Bi4 Ca1 O9 (P2/c) by HSE06 → calculated minimum direct band gap 2.37 eV, calculated SOC-corrected band gap 2.13 eV, calculated direct band gap with SOC 2.34 eV
Na2HPO4·H2O (P-1) by r2SCAN → electron band mass 0.51 m0
Os1 Si3 Th1 (I4mm) by r2SCAN → ⟨ε<sub>2</sub>^inter⟩ (800–2500 nm) 20
C<sub>12</sub>H<sub>15</sub>N<sub>3</sub>S (P-1) by r²SCAN+rVV10 → electron density-of-states effective mass 2.0 m0, effective conduction band density of states (300 K) 6.9e+19 per cm³, splitting between the lowest and second-lowest conduction bands 0.52 eV, valence-band hole effective mass 11 m0, valence band DOS mass 5.9 m0, hole effective density of states (Nv) at 300 K 3.6e+20 per cm³
Sr3Pt3Ga8 (Immm) by r2SCAN → abs. cross section per particle volume (small sphere in water, 400–700 nm) 15 μm²/μm³, abs. cross section per particle volume (small sphere in water, 700–1350 nm) 4.7 μm²/μm³
Ag2 Al1 Sr8 (Cm) by r2SCAN → electric field gradient V<sub>zz</sub> at Ag 2.44 ×10²¹ V/m², η of the EFG at Ag 0.70, electric field gradient V<sub>zz</sub> at Al 1.46 ×10²¹ V/m², η of the EFG at Al 0.03, magnitude of the Al quadrupole coupling constant 5.19 MHz, highest nuclear quadrupole resonance frequency of aluminum 1.56 MHz
La4 Ni3 Pt1 (Pmm2) by r2SCAN → mean atoms-in-molecules (AIM) charge on La 1.24 e, mean atoms-in-molecules (AIM) charge on Ni -1.10 e, mean atoms-in-molecules (AIM) charge on Pt -1.64 e
RhTi5S10 (P-1) by r2SCAN → C<sub>45</sub> -0.9 GPa, C<sub>46</sub> -2.1 GPa, C<sub>56</sub> 10.5 GPa